DFT results

At the SG4 level, PtNiAl3 (P21/m) shows a density of electronic states g(E) within roughly 0.4 eV on either side of the Fermi level of 0.232 states/eV per atom.
According to HSE06, a cadmium-on-tin substitution in WNi9Sn2 (P4/mmm, no. 123) (1 in every 8 substituted) has a substitution energy E_sub of 0.67 eV.
At the r2SCAN+rVV10 level, a neutral tantalum-on-cobalt antisite in TiTaFeCo (F-43m, no. 216) (32-atom host supercell) (remark: doubtful) shows a total spin magnetic moment of the cell of 11.95 Bohr magnetons.
At the r2SCAN level, Pt5In(100) surface (C2/m, no. 12) (t_film = 9.2 Å) shows a surface energy σ of 1.44 J/m^2.